Computed values

GGA-PBEsol gives hexagonal platinum boride (Pt3B) (space group No. 182) a density of states within about 0.2 eV of the Fermi level of 0.363 states/eV per atom, a shear modulus (Hill average) of 35.96 GPa, a Young's modulus (Hill average) of 103.1 GPa, an elastic constant C11 of 305.0 GPa, an elastic constant C12 of 245.9 GPa and an elastic constant C13 of 244.4 GPa.